ThRuAsN (space group P4/nmm, #129)
functional: r²SCAN
magnetic moment per atom: 0.00 Bohr magnetons per atom

HfCl (space group R-3m)
functional: r²SCAN+D4
layer exfoliation energy: 11.6 meV Å⁻²

MgZrGa2 (space group P4/mmm, #123)
functional: r²SCAN
V/N: 17.8 A^3/atom

Zn2GeO4 (space group R-3), (11-20) surface
functional: HSE06, as a correction to r²SCAN
remark: about 0.8 eV less on a face of like energy
electron affinity χ calculated with HSE06: 5.03 eV
HSE06 ionisation potential (IP): 9.08 eV

In7GaAs8 (space group F-43m)
functional: HSE
hole Fermi surface complexity factor (HSE06): 1.7
HSE06 hole effective mass along the lightest direction: 0.46 m_0
largest principal hole effective mass (HSE06): 0.46 m_0
smallest HSE06 direct gap between the top two valence bands near the band edge: 0.00 eV
assured hole complexity factor calculated with the HSE06 hybrid functional: 1.7
assured HSE06 hole DOS effective mass: 0.67 m_0

CrSI (space group Pmmn)
functional: the RPA on parting layers (on PBEsol's orbitals, with r²SCAN+rVV10's spacing and relaxation)
ACFDT-RPA exfoliation energy E_exf: 13.3 meV Å⁻²

Cr8Ru (space group I4/mmm)
functional: r²SCAN+rVV10
bulk modulus: 137 GPa

BaSb2F12 (space group P-1, #2)
functional: HSE06+D3
calculated band-gap energy: 7.56 eV

ZrTi2Co3 (space group P-3m1)
functional: r²SCAN
calculated band-gap energy: 0.00 eV

CuAlP2S6(001) (space group P2_1, #4), slab: large
functional: the study of adsorption in HSE06+D4 (starting from r²SCAN+rVV10's structures)
CO adsorption energy (HSE06+D4): -0.26 eV

PbPtS (space group P2_13, #198), neutral Pt vacancy defect
functional: r²SCAN
ΔM_tot per vacancy: 0.00 Bohr magnetons

Cu2MnAl Heusler alloy
functional: r²SCAN
largest atom-resolved magnetic moment: 3.73 Bohr magnetons
J_s: 0.86 T
unsigned degree of spin polarisation at E_F: 9 %
energy of the lowest non-ferromagnetic order relative to the ferromagnetic state: 96 meV per magnetic atom
expt.: ordered moment 4 μB (Heusler, for Mn), saturation magnetisation 0.912 T (0 K)

Hg2In2S(11-20) (space group R-3m, #166)
functional: r²SCAN+rVV10
E_surf: 0.53 J/m2

ThAsTe (space group P4/nmm, #129)
functional: r²SCAN
mass density: 8.68 g/cc
E_compound − E_competing phases: 11 meV/atom
cohesive energy per atom: 5.05 eV per atom
N(E_F): 0.22 per eV per atom

Sc6Ru7Ga16(100) (space group Fm-3m, #225)
functional: r²SCAN+rVV10
E_surf: 1.80 J/m2

rock-salt MgSe(100)
functional: r²SCAN
ionization potential (IP): 5.52 eV